Compound, Space group, Theory, Unit cell dimension a [angstrom], Density [g/cc], Mean nearest-neighbor separation [angstrom], Minimum first-shell coordination distance d_min of Ge [angstrom], Longest Ge–X distance (X = first-shell neighbor) [angstrom]
Ge3Cl8, F-43c, r2SCAN+D3(BJ), 17.37, 2.541, 2.140, 2.112, 2.428